First-principles data

Substitutional fluorine on the sulfur site (F_S) in MgAl2S4 (magnesium thioaluminate) [#166] (growth environment most conducive to this defect, lattice site 6c (0, 0, 0.3)) was studied in r2SCAN+rVV10 with HSE06 band edges, where its formation energy with Fermi level at valence band top (charge +1) equals -1.13 eV and its formation energy with Fermi level at valence band top (charge -1) equals 4.08 eV.
Within DFT-HSE06, substitutional aluminum on the germanium site (Al_Ge) in ZnGeAsP [#9] is found to have a transition level above valence band (0/-1) of 0.03 eV and a transition level below conduction band (0/-1) of 1.58 eV.
A (11-20)-oriented surface of stillwellite-type barium borophosphate (terminated by 2 O over 2 O, Ba2P2, 2 O, B, O, 2 O and 2 O and, on the other side, terminated by 2 O over BaP, 2 O and 2 B) was studied in DFT-r2SCAN, where its mean surface energy equals 0.65 J/m², its filled surface states above valence top equals 0.49 eV, its empty surface states below conduction bottom equals 0.77 eV and its mean tensile surface stress averaged over directions equals 1.0 N/m.
Within DFT-HSE06, a (001)-oriented surface of double perovskite NaPr2IrO6 (terminated by 1.5 O (out of 2 O) over NaIr, from the bulk band edges) (remark: 4f levels left out) is found to have an electron affinity of 4.19 eV.
Within DFT-HSE06, a (31-2)-oriented surface of Mg4NiO5 [#12] (terminated by Mg4NiO5 over Mg4NiO5, from the bulk band edges) is found to have an ionization potential of 5.55 eV.
The (010) surface of ScVO2(SeO3)2 [P21/c] (ending in O over Sc) was studied in DFT-r2SCAN, where its empty surface states below conduction bottom equals 0.22 eV and its tensile surface stress averaged over directions equals 0.5 N/m.
A vacant oxygen site (Va_O) in BaAs2O6 [#15] (Wyckoff position 8f (0.18, 0.38, 0.04), at the chemical potential limit most favorable to the defect) was studied in r2SCAN with HSE06 band edges (remark: further charges may be stable), where its formation energy with Fermi level at valence band top (charge +2) equals -3.01 eV, its formation energy with Fermi level at valence band top (charge +1) equals -0.44 eV and its formation energy with Fermi level at valence band top (charge 0) equals 1.53 eV.
Within r2SCAN with HSE06 band edges, Na on Mg's site in Na6MgS4 [P63mc] is found to have an emission width at 300 K (electron capture at charge 0) of 0.47 eV.
A sulfur–titanium defect pair (S_C–Ti_Si) in 4H-carborundum was studied in DFT-r2SCAN, where its lowest energy found relative to the nearest pair (charge +2, 3.15 Å apart) equals 0.66 eV, its lowest energy found relative to the nearest pair (charge +2, 3.61 Å apart) equals 0.79 eV and its lowest energy found relative to the nearest pair (charge +2, 4.4 Å apart) equals 0.83 eV.
Within DFT-r2SCAN, a (111)-oriented surface of Heusler Ni2ZrIn [#225] (terminated by half a plane of In over Ni) is found to have a work function of 4.56 eV.
TiV2C2 [#71] was studied in DFT-r2SCAN, where its volume equals 11.1 Å³/atom.
Dilute-limit Zn incorporation in L21 Co2MnSi was studied in DFT-r2SCAN (remark: it replaces Mn; with a chemical potential of -1.0 eV for the replaced atom), where its heat of solution from its element equals 0.30 eV.
Within DFT-r2SCAN, a (110)-oriented surface of antiperovskite Mg3SbN (terminated by half a plane of Mg over MgSbN, from the bulk band edges) is found to have an electron affinity of 1.94 eV.
AuSe2Br [Cm] was studied in r2SCAN+rVV10, where its states at Fermi level with spin-orbit coupling equals 0.03 per eV per atom.
Within DFT-HSE06, a (010)-oriented surface of orthorhombic zinc tantalate (terminated by 2 O over Ta, from the bulk band edges) is found to have an ionization potential of 9.17 eV.
A random alloy of TiAl0.75Ga0.25 [P4/mmm] was studied in DFT-r2SCAN, where its formation energy equals -0.47 eV/atom.